Calculations on Cu hopping along Si⁰-Si³⁺-S(for O) at a Si(111)/SiO2 interface, model E (entry 33: Si-Si 2.43 Å, Si-O-Si 131°) with HSE06 hybrid DFT yield a total-energy change for the migration step of -0.317 eV and a migration energy of 0.0393 eV.
With HSE06 (PySCF), we obtain for the insertion of AlCl into H3Si-PH2 a complex binding energy of 12.98 kJ/mol, a barrier to insertion of 77.88 kJ/mol and a reaction energy ΔE of -98.18 kJ/mol.